DFT results

With DFT (r2SCAN), we obtain for an In atom (bonded to 5 O; 3.56 Å from the defect) at interstitial H (charge -1; as H on metal; nearest metals In at 1.8 Å, In at 1.9 Å, Zn at 2.2 Å, Zn at 3.5 Å and In at 3.5 Å) in a-In-Zn-O (cation ratio In:Zn = 5:1) (remark: not checked against measurements; a learned potential made the glass; usually not the lowest form at this charge; without the cell's charged background, about 0.2 eV higher per unit of positive charge; with the core hole its sign may differ) an initial-state In 1s core-level shift (CLS) from the mean In binding energy in the defect-free film of -0.33 eV and an initial-state contribution to the In 1s binding energy shift, referenced to the same atom with no defect present of -0.01 eV.